crystal	symmetry	theory	theoretical energy gap [eV]
ScOBr	#12	DD-r2SCANH	5.79